Computed values

## orthorhombic Zn$_{2}$SnO$_{4}$(101) [spinel (111)] on hexagonal MoS$_{2}$(0001)
r²SCAN+rVV10 results
work of separation: 0.445 J/m²
shortest distance across: 2.49 Å
interface dipole: 1.88 eV